| compound | symmetry | system | method | remark | result |
|---|---|---|---|---|---|
| Hf2TaSSe5 | Cm, #8 | free-standing 2D crystal, 1 layer | r²SCAN+D3(BJ) | - | mean nearest-neighbour (NN) spacing 2.585 Å; out-of-plane distance between the outermost atoms 3.228 Å; cell length a 3.638 Å; unit-cell edge length b 18.96 Å |
| Ba2ZrCrO6 | I4/mmm | - | r2SCAN | - | cell length a 5.728 Å; c lattice constant 8.100 Å |
| Ba2Cu3O5 | Cmmm | (100) surface, 4.0 Å film | PBEsol | - | surface energy σ 0.8 J m-2 |
| Hf5ZrFeSn2 | Amm2 | - | r2SCAN | - | electronic DOS in a window of about ±0.4 eV centered on the Fermi energy 0.816 states/eV per atom; Zr6FeSn2–Hf6FeSn2 mixing energy (P-62m endmembers as reference) 12.38 meV/atom |
| TiNb2Si5Ge | C2, #5 | - | PBEsol | - | formation energy per atom -0.6 eV per atom |
| CuMnBiSe3 | P21/m | (001) surface, 16.5 Å film | HISS | not the ground state | E_vac − E_CBM 5.0 eV |
| Fe6PdNi5 (010) surface | Cmmm, #65 | 5.3 Å film | HSE06 | doubtful: it includes the strain energy of another functional's geometry | surface energy σ 2.0 J m-2 |
| CaCu2Al | R3m | (11-20) surface, 10.4 Å film | MS-PBEl | - | work function φ 3.6 eV |
| Nb8Sn (110) surface | I4/mmm, #139 | 13.9 Å film | MS-B86bl | - | electronic DOS in a window of about ±0.2 eV centered on the Fermi energy 1.196 states/eV per atom |
| β-YF3-type ytterbium fluoride | - | bromine dopant on a fluorine site (BrF) (2-fold site), 1 in 24 | PBEsol | doubtful | substitutional energy 3.5 eV |
| Ta3Nb4Rh | P4/mmm | (110) surface, 11.5 Å film | PBEsol | - | electronic DOS in a window of about ±0.2 eV centered on the Fermi energy 1.148 states/eV per atom |
| Au2Ag3 (001) surface | C2/m, #12 | 4.5 Å film | r²SCAN+SOC | doubtful: it includes the strain energy of another functional's geometry | surface energy σ 1.1 J m-2 |
| BaLaPd2Sb2 | P-3m1, #164 | neutral barium-on-lanthanum antisite (BaLa), 24-atom cell | r²SCAN+SOC | doubtful | electronic DOS in a window of about ±0.4 eV centered on the Fermi energy 0.452 states/eV per atom |
| SrPbCuO3 | C2/c, #15 | - | HSE06 | - | electronic DOS in a window of about ±0.4 eV centered on the Fermi energy 0.105 states/eV per atom |
| Nb3AlC2N2 | P3m1, #156 | neutral vacancy on the niobium sublattice (VNb) (next to 4 C), 32-atom cell | HSE06 | - | electronic DOS in a window of about ±0.4 eV centered on the Fermi energy 0.300 states/eV per atom |
| Ga8P3As5 | Cm, #8 | selenium dopant on a phosphorus site (SeP) (site 3 of 3), 1 in 6 | r2SCAN | - | calculated max. energy gap near EF 1.055 eV; calculated energy gap between occupied and unoccupied states 0.000 eV |
| BaSiP2O8 | C2/m, #12 | arsenic dopant on a phosphorus site (AsP), 1 in 8 | HSE06 | - | cell length a 7.972 Å; unit-cell edge length b 4.994 Å; c lattice constant 7.685 Å; average distance from the impurity site to the 4 nearest atoms 1.670 Å; ΔV/V (per-atom volumes) 0.857 % |
| Sc2Ru3Sn | P-3m1, #164 | iridium dopant on a ruthenium site (IrRu) (next to 6 Sc and 2 Sn), 1 in 18 | MACE-MPA-0 (machine-learned potential) | - | substitutional energy -0.8 eV |
| HZO | I41md, #109 | tantalum dopant on a hafnium site (TaHf), 1 in 4 | optB88-vdW | - | net magnetic moment of the simulation cell (spin only) 0.971 Bohr magnetons; maximum spin magnetic moment on a single atom 0.634 Bohr magnetons |
| MgLaSn6 | P4/mmm, #123 | neutral vacancy on the lanthanum sublattice (VLa), 32-atom cell | r²SCAN-L | - | electronic DOS in a window of about ±0.4 eV centered on the Fermi energy 0.474 states/eV per atom |
| Sc2HfB6 (10-10) surface | P6/mmm, #191 | 18.8 Å film | r2SCAN | - | electronic DOS in a window of about ±0.2 eV centered on the Fermi energy 0.269 states/eV per atom |
| LiFePb2O6 | - | (010) surface slab, about 8 Å thick (on the ordered crystal's own axes), with Zr for the outermost Pb | LDA | - | maximum spin magnetic moment on a single atom 2.697 Bohr magnetons |
| Sr2PtZn7 | P-4m2, #115 | neutral vacancy on the zinc sublattice (VZn) (site 5 of 5), 30-atom cell, from the pure elements | HSE06 | doubtful: it includes the strain energy of another functional's geometry | energy of formation 0.3 eV |
| kesterite Cu2ZnGeS4 | I-4 | Ru substituting for Zn, 1 in 4 | HISS | - | net magnetic moment of the simulation cell (spin only) 2 Bohr magnetons; maximum spin magnetic moment on a single atom 1.512 Bohr magnetons |